Calculated properties

Within DFT (r2SCAN), Re at the Σ17 (530)[001] symmetric tilt boundary in bcc Mo (solute on the Mo site 0.5 Å away from the interface plane, boundary area of 0.87 nm² per solute atom) (remark: this method missed its lab check) is found to have an E<sub>seg</sub> relative to a substitutional site in bulk Mo (negative if bound) of -0.31 eV.